Simulation summary

| formula | symmetry | method | atomic volume [A^3/atom] |
|---|---|---|---|
| CsGeO6Cl | P312 | DFT (r2SCAN) | 14.8 |